{"compound": "bare W(110) vs. methylated amorphous SiO2 standing in for SiOCH, σ(Si-CH3) = 2.8 nm⁻², σ(OH) = 1.4 nm⁻²", "system": "initial uptake of bis(ethylcyclopentadienyl)ruthenium after the inhibitor acetylacetone (enol) (100 Pa; a layer with a one-molecule gap in each cell wherever it stays), precursor pressure of 10 Pa", "method": "transition-state theory on optB88-vdW//r2SCAN+rVV10 (no better than guessing on published processes)", "remark": "r2SCAN+rVV10 missed its lab check on sticking probabilities; first steps on ideal surfaces, not a film's selectivity; one patch of a glass that a learned potential made; the slab may have a lower form; this approach missed its lab check on selectivity; uptake on SiOCH may be too high; uptake on W(110) may be too high", "log10 of the uptake rate on W(110) over that on SiOCH (250 °C)": 14.7, "log10 of the uptake rate on W(110) over that on SiOCH (350 °C)": 12.4}